{"compound": "ScTiNiSi2", "space_group": "C2/m, monoclinic", "method": "r²SCAN", "energy of formation [eV/atom]": -0.84}
{"compound": "PbTiSbO6", "space_group": "P-31c", "method": "r²SCAN", "energy of formation [eV/atom]": -1.97}
{"compound": "KBiCd2F8", "space_group": "Pmmm", "method": "r²SCAN", "energy of formation [eV/atom]": -2.59}
{"compound": "FeRhSi", "space_group": "P4/nmm, tetragonal", "method": "r²SCAN", "energy of formation [eV/atom]": -0.57}